Simulation summary

PtSnTe (Pca21), (100) surface, 6.5 Å film by DFT (PBEsol) → surface energy 0.8 J/m2
ScZrTaO6 (P42nm), (100) surface, 7.2 Å film by SevenNet-l3i5 (machine-learned potential) → surface energy 1.1 J/m2
LaPdGa (P-62m, #189), (10-10) surface, 6.2-Å-thick slab by PET-OMat-S (machine-learned potential) → surface energy 0.9 J/m2
TlMnSbI6 (P312, #149), (11-20) surface, 11.3-Å-thick slab by SevenNet-0 (machine-learned potential) → surface energy 0.1 J/m2
CaPd4In2 (I4/mcm, #140), (100) surface, 7.9-Å-thick slab by HISS (remark: doubtful: it includes the strain energy of another functional's geometry) → surface energy 1.2 J/m2
Ba5Ca (P-62m), (10-10) surface, 12.8 Å film by HSE12s (remark: doubtful: it includes the strain energy of another functional's geometry) → surface energy 0.3 J/m2
FeBiO4 (I4_1md, #109), (110) surface, 4.8-Å-thick slab by SevenNet-0 (machine-learned potential) → surface energy 0.7 J/m2
Ba2Zn (I4/mmm, #139), (110) surface, 5.7-Å-thick slab by DFT (PBEsol) → surface energy 0.4 J/m2
Ba2Se3 (Cmc2_1, #36), (010) surface, 4.4-Å-thick slab by HSE06 hybrid DFT (remark: doubtful: it includes the strain energy of another functional's geometry) → surface energy 0.2 J/m2
MgHg4Se5 (I-4m2), (100) surface, 4.3 Å film by DFT (PBEsol) → surface energy 0.2 J/m2
Sc3GaO (Cmcm, #63), (110) surface, 12.7-Å-thick slab by HISS (remark: doubtful: it includes the strain energy of another functional's geometry) → surface energy 1.4 J/m2
MoCu5 (P4/mmm, #123), (110) surface, 5.4-Å-thick slab by r2SCAN meta-GGA → surface energy 2.1 J/m2
Ag2CuSbSe4 (I-42m, #121), (100) surface, 14.3-Å-thick slab by HISS (remark: doubtful: it includes the strain energy of another functional's geometry) → surface energy 0.6 J/m2
ScSbTe (Pnma, #62), (001) surface, 14.5-Å-thick slab by BEEF-vdW (remark: doubtful: it includes the strain energy of another functional's geometry) → surface energy 0.5 J/m2
Cr3C (Pnma, #62), (001) surface, 6.7-Å-thick slab by r²SCAN+rVV10 → surface energy 3.4 J/m2
Cu4MnTe4 (I-42m, #121), (001) surface, 5.9-Å-thick slab by BEEF-vdW (remark: doubtful: it includes the strain energy of another functional's geometry) → surface energy 0.4 J/m2
L12 MnNi3, (311) surface, 5.3-Å-thick slab by HSE06 hybrid DFT (remark: doubtful: it includes the strain energy of another functional's geometry) → surface energy 2.0 J/m2
Y6N5F (C2/m, #12), (010) surface, 5.2-Å-thick slab by HSE06 hybrid DFT (remark: doubtful: it includes the strain energy of another functional's geometry) → surface energy 3.0 J/m2
β-Nb2C, (10-10) surface, 10.9-Å-thick slab by DFT (PBEsol) → surface energy 3.3 J/m2
Ti4InGeC2 (P-6m2), (11-20) surface, 6.2 Å film by DFT (PBEsol) → surface energy 2.5 J/m2
Ge4C (C2/m), (110) surface, 10.8 Å film by r2SCAN meta-GGA → surface energy 1.0 J/m2
YGe (Pnma, #62), (100) surface, 3.9-Å-thick slab by optB86b-vdW (remark: doubtful: it includes the strain energy of another functional's geometry) → surface energy 1.7 J/m2
KSrBi (P6_3/mmc, #194), (10-10) surface, 20.4-Å-thick slab by r²SCAN+D3(BJ)-ATM+SOC (remark: doubtful: it includes the strain energy of another functional's geometry) → surface energy 0.9 J/m2
PtPd4 (I4/m, #87), (110) surface, 13.0-Å-thick slab by HSE12s (remark: doubtful: it includes the strain energy of another functional's geometry) → surface energy 1.5 J/m2